Simulation summary

crystal  space group  system  method  remark  result
tetragonal Sr4SbTe2Cl  I4/mmm  biaxial ε_∥ = +1.2%, (100) plane  SevenNet-0+D3(BJ) (machine-learned potential)  -  elastic strain energy 2.254 meV/atom; avg. in-plane stress (+ = tension) 0.827 GPa
orthorhombic MgLi2Br4  Cmmm  [100]–[001] shear strain: +0.75%  DFT-r2SCAN  -  elastic strain energy 0.043 meV/atom; shear stress σ_s 0.078 GPa
cubic Ru3TiB  Pm-3m  -  SevenNet-0 (machine-learned potential)  -  lowest zone-center optical phonon frequency (negative if imaginary) 56.25 cm^-1
orthorhombic AgPtC4N4  Cmcm  -  r2SCAN+D3(BJ)  -  formation enthalpy 0.5 eV atom⁻¹
half-Heusler HfPtGe  F-43m  -  PET-OMAD-S (machine-learned potential)  -  cell volume per atom 19 Å³ per atom
tetragonal ordered Cs0.5Rb0.5I  P4/mmm  -  PET-MAD-S 1.6+D3(BJ) (machine-learned potential)  -  K_0 14 GPa
Sr2Pt2GaGe  P4mm  -  r2SCAN-L  -  formation enthalpy -0.7 eV atom⁻¹
rhombohedral SnZnBr6  R-3  -  DFT (LDA)  -  lowest zone-center optical phonon frequency (negative if imaginary) 45.38 cm^-1
tetragonal Ni2TiSi2  I4/mmm  -  N12  -  cell volume per atom 13 Å³ per atom
tetragonal AlMg2AgTe4  I-42m  at 1.5 GPa  DFT-HSE06  -  calculated band gap 2.8 eV
HfZrZn2  P4/mmm  -  SCAN+rVV10  -  mean density of states in a window of roughly ±0.2 eV centred on E_F 0.244 states/eV per atom; mean magnitude of the group velocity on the Fermi surface 3.511 10⁵ m/s
cubic AlAu2Ce  Fm-3m  constrained to the CeAu2In lattice  TASK  -  mean density of states in a window of roughly ±0.2 eV centred on E_F 0.837 states/eV per atom; spin polarisation in the vicinity of the Fermi level 45.34 %; largest single-site spin moment (m_max) 0.803 μ_B
BaCdO2  R-3m  -  DFT-PBEsol  doubtful: two programs disagree under PBEsol  Hill shear modulus 15.82 GPa; Hill Young's modulus E_H 45.07 GPa; S-wave velocity of the polycrystalline material 1.486 km/s; Debye temperature (elastic) 198.1 K
vacancy-ordered double perovskite Cs2PtBr6  Fm-3m  -  PET-OMat-S (machine-learned potential)  -  cell volume per atom 38 Å³ per atom
orthorhombic SnPb2SeTe2  Imm2  -  DFT-r2SCAN  -  hole effective mass (harmonic mean over directions) 0.091 m_0
trigonal Be7CdS5Se3  P3m1  -  DFT-PBEsol  -  ε_s 8
TiRhAg  C2/c  -  DFT-PBEsol  without LO-TO splitting  maximum zone-center phonon frequency (no LO-TO splitting) 250 cm^-1
orthorhombic ZrGeO4 (zirconium germanate)  Cmmm  -  DFT-r2SCAN  -  average high-frequency dielectric constant 4.490; mean long-wavelength refractive index 2.119
Sc2AsO  R-3m  -  DFT-PBEsol  -  formation enthalpy -2.0 eV atom⁻¹
tetragonal NbSrO3  -  -  OFR2  -  mean density of states in a window of roughly ±0.4 eV centred on E_F 0.262 states/eV per atom
Sr2ZnSbBi  Cmc21  -  DFT-HSE06  doubtful: a reported test of magnetic order or of stability may not show what is said of it  calculated band gap 0.7 eV
Ca3Ga3Si2NbO14  P321  -  DFT-r2SCAN  -  cell volume per atom 12 Å³ per atom
orthorhombic Sn2MnTiO8  Immm  -  DFT (LDA)  -  largest single-site spin moment (m_max) 2.886 μ_B
Ta3NbRu2  Amm2  -  DFT-PBEsol  -  polycrystalline longitudinal sound velocity 4.915 km/s; S-wave velocity of the polycrystalline material 2.257 km/s; Debye temperature (elastic) 299.3 K